DFT (PBEsol) gives ordered Cd₀.₆Hg₀.₄S (R3m) an E_f of -0.47 eV/atom.
r2SCAN+rVV10 predicts that Cr₃Bi₂ intermetallic (R3̄m) has an E_f of 0.61 eV/atom.
optB88-vdW gives InGeBi (Cm) (remark: doubtful: it includes the strain energy of another functional's geometry) an E_f of 0.19 eV/atom.
DFT-LDA gives In2CuAu (Amm2) (remark: doubtful: it includes the strain energy of another functional's geometry) an E_f of -0.04 eV/atom.
hybrid DFT (HSE06) gives Al₃In₃N₂Sb₄ (P3m1) an E_f of 0.13 eV/atom.
DFT (PBEsol) gives CaMg2Ag4 (I4/mmm) an E_f of -0.25 eV/atom.
r2SCAN+rVV10 gives Cu₂InAlS₄ (copper indium aluminum sulfide) (I4̄2m) an E_f of -0.86 eV/atom.
DFT-LDA predicts that ordered Mo₀.₅W₁.₅Ta (P3̄m1) (remark: doubtful: it includes the strain energy of another functional's geometry) has an E_f of -0.11 eV/atom.